* an O vacancy near the interface of amorphous La2O3 on amorphous SiO2, 2.2 Å into the amorphous La2O3 from interface 2, at a site bonded to 4 La: HISS (remark: one site in one model; a metastable level in HSE06; the glass itself may hold the carrier; not converged with the cell's size; a lower structure may be missing; the same calculation in HSE06 missed its lab check) Et − Ev (+2/0), a-La2O3 4.36 eV
* V_O near the a-La2O3/a-HfO2 interface, 2.3 Å deep in the a-La2O3 layer measured from interface 1, bonded to 4 La: DFT-r2SCAN (remark: one site in one model; the glass itself may hold the carrier; a lower electronic state wasn't relaxed; the same calculation in HSE06 missed its lab check) Et − Ev (0/-1), a-La2O3 3.37 eV